[harmonic transition-state theory on r2SCAN+rVV10//rev-vdW-DF2] CH3N(CH2)NH2 + O → CH3N(CH)NH2 + OH reaction with all species adsorbed on Ru(0001) (remark: the same calculation in rev-vdW-DF2 missed its lab check on barriers): 200 °C forward rate constant per site at unit coverages, log10(k/s⁻¹) = -2.8, 300 °C forward rate constant per site at unit coverages, log10(k/s⁻¹) = 0.0, 400 °C forward rate constant per site at unit coverages, log10(k/s⁻¹) = 2.0, log10 of the reverse reaction rate per site in s⁻¹ at unit coverages and 300 °C = 4.6
[harmonic transition-state theory on RPBE//rev-vdW-DF2] the reaction COOH* → CO2* + H* on Si-terminated NbSi2(10-12): decadic logarithm of the forward rate coefficient in s⁻¹ at 200 °C = 6.2, decadic logarithm of the forward rate coefficient in s⁻¹ at 300 °C = 7.4, decadic logarithm of the forward rate coefficient in s⁻¹ at 400 °C = 8.2
[harmonic transition-state theory on r2SCAN+rVV10//rev-vdW-DF2] the reaction NiCp(NO)* → Ni(Cp)* + NO* on Si-terminated NiSi2(111) (remark: the same calculation in rev-vdW-DF2 missed its lab check on barriers): decadic logarithm of the forward rate coefficient in s⁻¹ at 200 °C = 8.0, decadic logarithm of the forward rate coefficient in s⁻¹ at 300 °C = 9.0, decadic logarithm of the forward rate coefficient in s⁻¹ at 400 °C = 9.6, common logarithm of the reaction probability per molecule striking the surface from the gas at 300 °C = 0.0
[harmonic transition-state theory on rev-vdW-DF2] reaction AlH3(N(CH3)3)* → AlH2(N(CH3)3)* + H* on Al-terminated θ-CuAl2(001) precovered with 15.7 Al per nm², 1.46 nm² of surface per periodic cell (remark: this method missed its lab check on clean surfaces' barriers; may be too fast, as any rise to the separated fragments isn't counted): decadic logarithm of the forward rate coefficient in s⁻¹ at 200 °C = 11.6, decadic logarithm of the forward rate coefficient in s⁻¹ at 300 °C = 11.8, decadic logarithm of the forward rate coefficient in s⁻¹ at 400 °C = 12.0, common logarithm of the reaction probability per molecule striking the surface from the gas at 300 °C = 0.0
[harmonic transition-state theory on optB88-vdW//rev-vdW-DF2] elementary step CNH* → NH* + C* on NiAl(110) with mixed Al/Ni termination (remark: the same calculation in rev-vdW-DF2 missed its lab check on barriers): decadic logarithm of the forward rate coefficient in s⁻¹ at 200 °C = 2.7, decadic logarithm of the forward rate coefficient in s⁻¹ at 300 °C = 4.5, decadic logarithm of the forward rate coefficient in s⁻¹ at 400 °C = 5.8, log10 of the reverse reaction rate per site in s⁻¹ at unit coverages and 300 °C = 0.8
[harmonic transition-state theory on r2SCAN+rVV10//rev-vdW-DF2] the reaction SiH4* → SiH3* + H* on Ni/Si-terminated NiSi(111) precovered with 1.9 (Cp) per nm², 1.54 nm² cell (remark: the same calculation in rev-vdW-DF2 missed its lab check on clean surfaces' barriers; the surface itself rearranges): decadic logarithm of the forward rate coefficient in s⁻¹ at 200 °C = 13.0, decadic logarithm of the forward rate coefficient in s⁻¹ at 300 °C = 12.8, decadic logarithm of the forward rate coefficient in s⁻¹ at 400 °C = 12.4, log10 of the reverse reaction rate per site in s⁻¹ at unit coverages and 300 °C = 1.5, common logarithm of the reaction probability per surface collision from the gas phase at 300 °C, layer blocking not included = 0.0
[harmonic transition-state theory on RPBE//rev-vdW-DF2] surface reaction WF6(ads) + SiI3(ads) → WF5(ads) + SiFI3(ads) on Si-terminated tetragonal WSi2(112) (remark: DFT didn't follow the whole path; further bonds break past the saddle): 200 °C forward rate constant per site at unit coverages, log10(k/s⁻¹) = -0.1, 300 °C forward rate constant per site at unit coverages, log10(k/s⁻¹) = 2.0, 400 °C forward rate constant per site at unit coverages, log10(k/s⁻¹) = 3.6, log10 of the reverse reaction rate per site in s⁻¹ at unit coverages and 300 °C = 6.7
[harmonic transition-state theory on rev-vdW-DF2] NH2NH* dissociation into NH2* and NH* on Mo(321) (remark: this method missed its lab check on barriers): decadic logarithm of the forward rate coefficient in s⁻¹ at 200 °C = 9.4, decadic logarithm of the forward rate coefficient in s⁻¹ at 300 °C = 10.1, decadic logarithm of the forward rate coefficient in s⁻¹ at 400 °C = 10.7, log10 of the reverse reaction rate per site in s⁻¹ at unit coverages and 300 °C = -15.2